Calculated properties

At the r²SCAN level, RbLiPdF6 [P312] shows a formation energy from the elements of -2.30 eV atom⁻¹.
According to MS0, HfSnS3Se [Pm] (remark: doubtful: it includes the strain energy of another functional's geometry) has a formation energy from the elements of -0.95 eV atom⁻¹.
At the MACE-MPA-0 (machine-learned potential) level, MgCdCuInSe4 [Cm] shows a formation energy from the elements of -0.67 eV atom⁻¹.
According to GGA-PBEsol, SrSnTe2 [Cm] has a formation energy from the elements of -0.99 eV atom⁻¹.
According to r2SCAN+SOC, Mg2ZrPt3 [P4/mmm] has a formation energy from the elements of -0.92 eV atom⁻¹.
At the BEEF-vdW level, Pb3Ge4 [R-3m] (remark: doubtful: it includes the strain energy of another functional's geometry) shows a formation energy from the elements of 0.26 eV atom⁻¹.
As measured, V2O5 (Pmmn) has a formation enthalpy of -370.6 kcal/mol (298.15 K). According to DFT-LDA, vanadia [Cc] (remark: doubtful: it includes the strain energy of another functional's geometry) has a formation energy from the elements of -2.54 eV atom⁻¹.
According to HSE, Ru3RhAl4 [Cmmm] (remark: doubtful: it includes the strain energy of another functional's geometry) has a formation energy from the elements of -1.00 eV atom⁻¹.
According to PET-OMAD-S (machine-learned potential), La2Pd2SiAs [P-6m2] has a formation energy from the elements of -1.11 eV atom⁻¹.
According to MS-B86bl, CaIrRh [Imma] has a formation energy from the elements of -0.34 eV atom⁻¹.
At the SOGGA level, Ag2HgSnS2Te2 [Fmm2] shows a formation energy from the elements of -0.12 eV atom⁻¹.
According to r²SCAN, Ba4PbTeSe4 [I4/m] has a formation energy from the elements of -1.98 eV atom⁻¹.